First-principles data

Task: estimate the r2SCAN result for a Ga atom (bonded to 5 O; 2.47 Å from the defect) at interstitial H (charge -1; as a hydroxyl; nearest metals Ga at 2.5 Å, In at 2.7 Å, Ga at 2.7 Å, Ga at 2.9 Å and Ga at 2.9 Å) in amorphous indium gallium oxide with an atomic In:Ga ratio of 1:5 (remark: such values missed their lab check; a learned potential made the glass; metals trap two of the electrons, and in HSE06 such forms are almost never as stable as charge +1).
Answer: C_Q (e²qQ/h) of ⁷¹Ga 6.5 MHz and quadrupolar asymmetry 0.16

Task: estimate the HSE06 on r²SCAN geometries result for a Ga atom (bonded to 4 O; 3.49 Å from the defect) at an O vacancy holding one H (charge -1; as H on metal; the missing O was bonded to 1 In and 2 Ga; nearest metals In at 1.8 Å, Ga at 1.8 Å, Ga at 2.4 Å, Ga at 3.2 Å and Ga at 3.3 Å) in In-Ga-Zn oxide (amorphous, 1:4:1 metal atomic ratio) (remark: such values missed their lab check; a learned potential made the glass; metals trap two of the electrons, and in HSE06 such forms are almost never as stable as charge +1).
Answer: C_Q (e²qQ/h) of ⁷¹Ga 15.0 MHz